## amorphous Ta₂O₅ surface at a coverage of 4.7 OH per nm², intact adsorbed HfCl4, surface coverage 0.79 nm⁻²
r2SCAN on r2SCAN+rVV10 geometries results
remark: one small patch, and a learned potential made the glass; the surface is metastable, as it has a lower form
shift of the vacuum level by the adsorbate (relative to the adsorbate-free surface): 1.44 eV

## hydrogen interstitial (H_i) in low-density amorphous InGaZnO₄, density 4.75 g/cc, model 2 (168 atoms/cell), Fermi level at E_C, reservoir ½H₂
r²SCAN results
remark: a learned potential made the glass; the activation energy is too high, to judge by measurements
lowest formation energy plus long-range migration barrier (charge +1): 0.43 eV

## N on O's site near the interface of amorphous SiO2 on amorphous InGaZnO4 (model 2), 1.5 Å into the amorphous InGaZnO4 from interface 1
HISS results
remark: one site in one model; a metastable level in HSE06; a nearby site is lower; a lower state of another sort isn't counted; includes a wider rearrangement of the stack; an unsure charge correction; the same calculation in HSE06 missed its lab check
transition level above valence band of amorphous InGaZnO4 (+3/+2): 1.62 eV

## 6-atom In cluster on the hydroxylated m-HfO₂ (1̄11) surface, with terminal and bridging OH coverages of 2.3 and 2.3 nm⁻², most stable isomer lying flat on the surface
r2SCAN+rVV10 results
remark: the flat form isn't level
shortest In-In distance within the cluster: 2.88 Å
shortest distance to a surface O atom: 2.35 Å
net Bader charge on the cluster: 0.69 e
net Hirshfeld spin moment on the cluster: 0.0 μB
adhesion energy against the free cluster frozen in this shape (positive if bound): 3.30 eV

## perovskite (BaTiO₃)_8 containing 1 Ba-site Y and 1 Ti-site Al, quasi-random site occupation (one cell), zero-stress geometry
PBEsol results
remark: not checked against measurements
energy relative to 0.875 perovskite BaTiO3 + 0.125 perovskite YAlO3: 177.8 meV per formula unit

## Cu on the Al site at the Σ11 (113)[11̄0] symmetric tilt GB in L1_2 Al₃Sc, with 1.81 solute atoms per square nanometre
PBEsol + Landauer transport results
remark: the same calculation in r2SCAN missed its lab check on pure metals' clean boundaries; the solute hardly binds there; the solute's site lies off the boundary plane; may not be converged
specific resistance added to the clean boundary's: 0.14 fΩ m²
specific resistance: 1.85 fΩ m²
mean electron reflection probability: 51.6 %
Landauer conductance per area: 0.2783 ×10¹⁵ S/m²

## ordered Hf₀.₅Zr₀.₅O₂ (Pc), V_O–Y_Zr complex, polar orthorhombic phase, Hf and Zr in alternate (001) planes, charge 0, spin 1/2, on the O site with 1 Hf and 2 Zr at a mean 2.11 Å, about C1 symmetry, nucleus: Zr with 6 O at 2.01 to 2.25 Å, 3.59 Å from the atom with the most spin
PBEsol on HSE06 geometries results
remark: the isotropic part lacks core polarization
axial ⁹¹Zr hyperfine coupling b (A∥ = a + 2b): -10.6 MHz

## hafnon (HfSiO₄), point defect N_O, M_tot = 1 μ_B at q = +2, M_tot = 0 μ_B at q = +1, metastable state at q = +2
HSE06 results
remark: one charge is never the lowest (negative U); the same atoms are lower as another defect; the spin is unsure; such values missed their lab check
relaxation energy (charge +2, from the geometry of charge +1): 1.30 eV
Huang Rhys factor (charge +2, from the geometry of charge +1): 30
effective phonon energy (charge +2, along the +2/+1 configuration coordinate): 37 meV
relaxation energy (charge +1, from the geometry of charge +2): 1.47 eV
Huang Rhys factor (charge +1, from the geometry of charge +2): 32
effective phonon energy (charge +1, along the +2/+1 configuration coordinate): 41 meV

## Ni(tmeda)Cl2 adsorbed on Ni/Si-terminated NiSi(111) precovered with 3.9 I per nm², 1.54 nm² cell, tmeda: tetramethylethylenediamine
rev-vdW-DF2 results
shortest bond from adsorbate Cl to surface Si: 2.16 Å
longest Ni-N bond length within the adsorbate: 2.12 Å
C-N bond length within the adsorbate: 1.48 Å
C-C bond length within the adsorbate: 1.51 Å
longest Ni-Cl bond length within the adsorbate: 2.34 Å

## Si(001)(2×1)-H, band of the Si-B stretch of BH2 bonded to two Si (the lower in wavenumber of 2 such; one mode per cell) at the reacting site after the step BH3(g) + H* → BH2* + H2(g) (at a surface Si atom), 2.4 nm² surface cell
r2SCAN+rVV10 results
remark: other bonds also changed, which the equation doesn't show; the product may have lower forms
harmonic wavenumber: 474 cm-1
harmonic wavenumber with D in place of H: 452 cm-1

## GaP (F-43m), interstitial Cu at the Ga core of the Lomer edge dislocation, Burgers vector 1/2⟨110⟩, line along ⟨110⟩, glide plane (001), core structure: 5/7 ring, one defect per 15.4 Å of line
r²SCAN results
remark: this method missed its lab check in Si; may be much too strong, as the cell's other dislocations add to the shear; includes the potential of a charged line, which depends on the cell; the crystal between the cell's cores is strongly sheared
binding energy to the dislocation (positive if they attract, charge +1): 1.04 eV

## the reactant complex of the gas-phase reaction MoH2Cp2 + C6H5OH → MoH2(OC6H5)Cp + CpH, singlet; second reactant: a molecular model of a phenolic hydroxyl; surface modeled: an oxidised carbon mask, or a resist
ωB97X-D3(BJ) results
Mo-C distance (bond that the reaction breaks): 2.23 Å
Mo-C Mayer bond order (bond that the reaction breaks): 2.46
H-O distance (bond that the reaction breaks): 0.98 Å
H-O Mayer bond order (bond that the reaction breaks): 0.91
Mo-O distance (bond that the reaction forms): 3.62 Å
Mo-O Mayer bond order (bond that the reaction forms): 0.00

## metal-insulator-metal stack (monoclinic HfO₂(010), Mo(110) electrodes, O excess of 5.6 atoms/nm²), Hf atom (bonded to 1 H at 1.98 Å and 6 O at 2.06 to 2.29 Å; bonded to the added H; 2.7 Å into the monoclinic HfO2(010) from the electrode's outer plane) at interstitial H (1.6 Å into the monoclinic HfO2(010) from the electrode's outer plane) in a stack
r²SCAN results
remark: one small model of the interface
Bader charge of Hf (ground state): 2.58 e
gain of electrons on the atom with a core hole (in the bands within about 1 eV of the Fermi level): 0.33

## cubic In₂O₃, point defect Zn_In, C2-symmetric In site, charge +3, 2 unpaired electrons, free-carrier scattering excluded, 1×10²⁰ defects cm⁻³
r2SCAN + T-matrix and Boltzmann transport results
remark: this method missed its lab check on dopants that give free carriers; the defect's scattering is probably a little low; leaves out scattering by the defect's spin or reorientation; rough, as an atom is too loosely held to be harmonic; sensitive to a small gap between the defect's levels
lattice thermal conductivity at 200 K: 11.1 W/(m K)
lattice thermal conductivity at 400 K: 6.53 W/(m K)
lattice thermal conductivity at 600 K: 4.84 W/(m K)

## reaction Ti(CH3)Cl3* → Ti(CH3)Cl2* + Cl* on Al-terminated γ-TiAl(110) precovered with 8.8 Cl per nm², supercell area of 1.37 nm²
RPBE//rev-vdW-DF2 results
remark: the surface itself rearranges; counts from the reactant's rearranged layer; the top may be too high, as its layer is in a higher form than the reactant's; the search may have missed a lower arrangement of the layer; may include a further rebuilding of the surface; the layer is metastable; only an estimate, as no saddle converged
energy of the transition state relative to the gas-phase reactant: 4.93 eV

## clean AlN(101̄0), Si atom (in C5H16NSi2; bonded to N and 2 C, and to N of the surface) of reacted SiMe3(NHSiMe3) (split into C5H16NSi2 (on Al and N) and CH3 (on Al)), surface coverage 0.59 nm⁻²
r2SCAN on r2SCAN+rVV10 geometries results
remark: other products may be lower
Bader charge of Si (ground state): 2.88 e
Bader charge of Si (with the core hole, counting its charge): 2.28 e
adsorbate's gain of Bader electrons with the core hole (which overstates the charge transfer): 0.39

## otherwise bare AlSb(110), reaction Cl* + H* → HCl(g) (recombinative desorption) at two top atoms that face each other across a trough (Al-Cl and Sb-H), 1.61 nm² supercell
rev-vdW-DF2//r2SCAN+rVV10 results
remark: r2SCAN+rVV10 missed its lab check on barriers; a lower path may exist; no saddle was found
activation barrier: 1.24 eV

## 4H-SiC (P63mc), As on Si's site next to Ti on Si's site, in its lowest form at each charge
r²SCAN results
remark: not checked against measurements
relaxation volume (charge 0): 9.1 Å³
slope of the formation energy with tensile biaxial strain in the (001) plane (charge 0): -276 meV/%
slope of the formation energy with tensile strain under uniaxial stress along [100] (charge 0, minimum over orientations): -126 meV/%
slope of the formation energy with tensile strain under uniaxial stress along [100] (charge 0, maximum over orientations): -103 meV/%

## Rh (Fm3̄m), fluorine atoms randomly occupying rhodium lattice sites, concentration of 5.8 per 100 host sites
PBEsol results
remark: many defects may have changed form on relaxing
shortest distance from F to the nearest F: 2.29 Å
shortest distance from F to the nearest Rh: 2.01 Å
shortest distance from Rh to the nearest Rh: 2.51 Å

## InMe3 adsorbed on bare Ag(111), coverage 0.87 per nm², intact
r2SCAN+rVV10 results
remark: this method missed its lab check
adsorption energy (negative if bound): -1.05 eV

## Au(NO₃)(OH)(H₂O)₂⁺ (aq), square planar, singlet, ligand bound by 1 O; ligand, in any protonation state: nitrate
ωB97M-V/SMD//B3LYP-D4 with no outer waters results
intrinsic atomic orbital charge on Au: 1.52 e
intrinsic atomic orbital charge on the NO3 ligand: -0.59 e
mean intrinsic atomic orbital charge per water ligand: 0.25 e
intrinsic atomic orbital charge on the hydroxide ligand: -0.42 e
intrinsic atomic orbital charge on the most positive H: 0.470 e

## a-InZnO (In:Zn = 1:5), Zn atom (with a share of the trapped electrons; neighbours O at 1.93, 2.00 and 2.05 Å; nearest metal Zn at 2.59 Å; 1.72 Å from the defect) at an O vacancy (charge 0; the missing O was bonded to 1 In and 3 Zn; nearest metals Zn at 1.7 Å, Zn at 1.7 Å, Zn at 1.7 Å, In at 2.5 Å and In at 3.4 Å)
LAK on r2SCAN geometries results
remark: such values missed their lab check; a learned potential made the glass
quadrupole coupling C_Q of ⁶⁷Zn: 16.9 MHz
field-gradient asymmetry η: 0.64

## W (Im3̄m), [01̄1]-oriented step edge, as found on vicinal surfaces inclined toward (100), on the (211) face, no reconstruction, monolayer-high, from the (411) vicinal surface with 4.6 Å wide terraces
RPBE on rescaled PBEsol geometries results
remark: the same calculation in r2SCAN+rVV10 missed its lab check; depends on the convention for the terraces' area, here their perpendicular projection
step formation energy per period: 550 meV
step formation energy per length: 121.6 meV/Å

## Ru(CO)₄* dissociation to Ru(CO)₃* and CO* on the Al-terminated RuAl(100) surface at a precoverage of 22.3 Ru nm⁻², supercell area of 1.07 nm²
rev-vdW-DF2 results
remark: the layer has a lower arrangement that the search missed; the layer rearranges into a lower form than its reference; the layer is metastable
Ru-C distance in the transition state (breaking bond): 2.44 Å
magnitude of the transition state's imaginary frequency (rigid slab): 116 cm-1
net Bader charge on the adsorbate in the transition state: -0.85 e
zero-point correction to the forward barrier: 0.00 eV

## Ge(111), with one Cl on each top Ge atom, after adsorbing 4.8 Cl per nm², removal of one surface atom as GeCl4(g), 1.25 nm² cell
HSE06//r2SCAN+rVV10 results
remark: not checked against measurements; a rebuilt layer, which a real surface needn't reach; an upper bound
removal energy (at the easiest site found, with any ligands taken from the surface): 1.81 eV

## RuO4 adsorbed on Ru/Si-terminated CsCl-type RuSi(110) precovered with 4.1 I per nm², 0.97 nm² cell
r2SCAN+rVV10//rev-vdW-DF2 results
remark: the same calculation in rev-vdW-DF2 missed its lab check on clean surfaces; the surface itself rearranges; the layer rearranges into a higher form than its reference, and a lower one may exist
adsorption energy (negative if bound): -4.43 eV
change in adsorption energy from the clean surface (positive if weaker): 1.01 eV

## dissociation of adsorbed SiCl₃CH₃ into adsorbed SiCl₂CH₃ and Cl on Co(0001)
RPBE//rev-vdW-DF2 results
remark: further bonds break past the saddle; the reactant is unbound in this method, so this means little
activation barrier from the adsorbed reactant: 0.99 eV

## Al2O3 on GaN(0001), O atom (bonded to 3 Al at 1.82 to 1.88 Å; 4.3 Å from the defect's centre; 4.4 Å into the amorphous Al2O3 from the interface at the N face (000-1) of GaN) at interstitial H (charge +1; 2.6 Å into the amorphous Al2O3 from the interface at the Ga face (0001) of GaN) in a stack
HSE06 results
remark: one small model of the interface; the glass has partly ordered
intrinsic-atomic-orbital (IAO) charge of O (ground state): -0.90 e

## P_Si associated with H near the HfO₂/SiO₂/Si₀.₇₅Ge₀.₂₅(001) interface, Si₀.₇₅Ge₀.₂₅ strained to Si, 2.1 Å into the Si₀.₇₅Ge₀.₂₅ from interface 1, its upper (001) face against SiO₂
TASK results
remark: one site in one model; one charge is only metastable; includes a wider rearrangement of the stack; its depth differs with its charge; the same calculation in HSE06 missed its lab check
transition level above valence band of Si0.75Ge0.25 (+2/+1): -0.36 eV
transition level above valence band of Si0.75Ge0.25 (+2/0): -0.89 eV
transition level above valence band of Si0.75Ge0.25 (+1/0): -1.43 eV

## a-InGaO (In:Ga = 1:2), Ga atom (neighbours O at 1.85, 1.86, 1.87 and 2.06 Å; H at 1.89 Å; nearest metal Ga at 2.81 Å; 1.45 Å from the defect) at an O vacancy holding one H (charge 0; as H on metal; the missing O was bonded to 1 In and 3 Ga; nearest metals Ga at 1.4 Å, Ga at 2.2 Å, In at 2.3 Å, Ga at 2.7 Å and Ga at 3.3 Å)
LAK on r2SCAN geometries results
remark: a learned potential made the glass; it may ionize in a larger cell; this form is never the stable one in HSE06
net s spin on the atom (in its PAW sphere): 0.011 electrons
net p spin on the atom (in its PAW sphere): 0.016 electrons
net d spin on the atom (in its PAW sphere): 0.012 electrons

## aqueous cleavage of the Al-O bond of Al(OH)2(H2O)-OSi(OH)3 (a cluster model of a silicate of Al) by two HF, extra explicit H2O: 3, etchant: 1 mol/L, preassociated, pathway: metal binds incoming ligand first
ωB97M-V/C-PCM//B3LYP-D4 results
remark: this method missed its lab check; includes the metal's uptake of water; the metal may hold too few waters; forms with a further bridge, which can be much lower, were left out
Gibbs energy of the reactant complex relative to the separated reactants (25 °C): -35.8 kJ/mol
Gibbs energy of the first intermediate relative to the separated reactants (with the bond whole and a new group other than water on the metal, 25 °C): -81.8 kJ/mol

## AlCp adsorbed on Al/Cu-terminated η2-CuAl(001) (axes b < c < a)
optB88-vdW//rev-vdW-DF2 results
remark: the same calculation in rev-vdW-DF2 missed its lab check on binding energies
harmonic free energy of adsorption at 10 Pa (200 °C): -0.18 eV
harmonic free energy of adsorption at 10 Pa (300 °C): 0.05 eV
harmonic free energy of adsorption at 10 Pa (400 °C): 0.27 eV